Simulation summary

| formula | symmetry | case | method | remark | result |
|---|---|---|---|---|---|
| La3AsSe3 | R3c | (12-32) surface | r2SCAN | - | surface energy 0.82 J/m2 |
| ThSiS4 | I-42d | - | PBEsol | - | shear modulus 25 GPa; Young's modulus 66 GPa |
| Ca7Ta16TeO48 | I4/mmm | (110) surface | r2SCAN | may be polar | surface energy 1.30 J/m2 |
| BaPtSb | I41md | - | r2SCAN | - | shear modulus 28 GPa; Young's modulus 74 GPa |
| CsBa2LaGe4 | Pmmn | - | r2SCAN | - | density 5.28 g/cm³; energy above competing phases 69 meV/atom; cohesive energy 3.63 eV/atom; states at Fermi level 0.57 per eV per atom |
| double perovskite Ca2AlTaO6 | - | - | r2SCAN | - | energy of formation -3.37 eV/atom |
| NdFeO3 | Pnma | neutral O vacancy | r2SCAN+U | 4f moments left out | change of the net moment by a vacancy 0.00 μB |
| CoNi2 | P-3m1 | - | r2SCAN | - | shear modulus 104 GPa; Young's modulus 270 GPa |
| Y4SiTe3 | Cmmm | (201) surface plane | r2SCAN | on (201), N next to Y, H to Si and Y | barrier to splitting gaseous NH3 in r2SCAN 0.03 eV; barrier to splitting adsorbed NH3 in r2SCAN 1.07 eV; transition-state energy for splitting NH3 in r2SCAN 0.03 eV; energy of NH3's fragments side by side in r2SCAN -0.64 eV |
| Er3PdCu | R3 | (10-10) surface plane | r2SCAN | - | surface energy 1.16 J/m2 |
| Cs8USn7I8O48 | C2 | - | r2SCAN | - | density 4.79 g/cm³; energy above competing phases 71 meV/atom; cohesive energy 3.73 eV/atom |
| La4Be61Si6 | P321 | - | r2SCAN | - | volume 10.2 Å³/atom |